Simulation summary

formula & space group & case & functional & remark & lowest Γ-point phonon frequency excluding acoustic modes (imaginary reported as negative) [cm^-1] \\
\hline
Pb$_{3}$ZnS$_{2}$Se$_{2}$ & I4/mmm & - & PET-OMAD-S (machine-learned potential) & - & -93.28 \\
CoRhAs & P-62m & - & PET-OMat-S (machine-learned potential) & - & 34.84 \\
cubic perovskite CsPbF$_{3}$ & - & +1.5% isotropic strain within the (001) plane & MACE-MPA-0 (machine-learned potential) & - & -42.02 \\
MnFeF$_{4}$ & Cmmm & - & MACE-MPA-0 (machine-learned potential) & - & 87.48 \\
Ga2S2Se & Imm2 & +1.2% biaxial strain in the (100) plane & PET-MAD-S 1.6 (machine-learned potential) & - & 54.83 \\
TiW & Pm$\bar{3}$m & uniaxially strained by +1.2% along [111] & PBE & - & 234.9 \\
rhombohedral BaTiO$_{3}$ & - & - & rigid-ion Morse (force field) & doubtful & 191.9 \\
Ga2AlAs3 & Imm2 & -0.8% uniaxial strain along [010] & PET-OMat-S (machine-learned potential) & - & 74.85 \\
YSc5N6 & P2/m & - & PET-OMAD-S (machine-learned potential) & - & 163.8 \\
CuAu-ordered GaAs$_{0.5}$Sb$_{0.5}$ & - & +3% isotropic strain within the (001) plane & PET-OMat-S (machine-learned potential) & - & 65.06 \\
La2ZnPbO6 & P4/mmm & - & MACE-MPA-0+D3(BJ) (machine-learned potential) & - & -202.2 \\
AlCu & P$\bar{6}$m2 & +2.4% isotropic strain within the (0001) plane & r2SCAN & - & 181.8 \\